DFT results

Ru<sub>2</sub>CuAl<sub>3</sub>(1 0 0) (P4/nmm, #129), 6.3 Å thin film by DFT (r2SCAN) -> density of states within about 0.2 eV of the Fermi level 0.464 states/eV per atom
Rb2PdSSe (Imm2), (100) surface, 3.7 Å film by DFT-PBEsol -> surface energy 0.59 J/m2
ordered Rb<sub>0.5</sub>Li<sub>0.5</sub>Br (P4/nmm, #129), Te-on-Br substitution (6-fold site), 1/16 substitution by DFT-PBEsol -> net spin moment of the cell 1 μB, largest spin moment on one atom 0.474 μB
Sc<sub>4</sub>CuC<sub>2</sub>Sb (P-6m2, #187), neutral missing Sc atom (site 2 of 2), simulation box of 32 atoms by DFT (r2SCAN) -> density of states within about 0.4 eV of the Fermi level 0.351 states/eV per atom
thoreaulite (Ta<sub>2</sub>SnO<sub>6</sub>), Fe-on-Sn substitution, 1/4 substitution by hybrid DFT (HSE06) -> substitution energy -0.16 eV
Pt<sub>4</sub>CuGa (C2/m, #12) by DFT-PBEsol -> density of states within about 0.2 eV of the Fermi level 0.492 states/eV per atom
Ba<sub>6</sub>IrPt(11-20) (R-3, #148), 11.4 Å thin film by PET-OMat-S (machine-learned potential) -> surface energy 0.35 J/m2
V<sub>3</sub>Mo<sub>3</sub>Si<sub>2</sub>(10-10) (R32, #155), 3.9 Å thin film by hybrid DFT (HSE06) -> density of states within about 0.2 eV of the Fermi level 0.643 states/eV per atom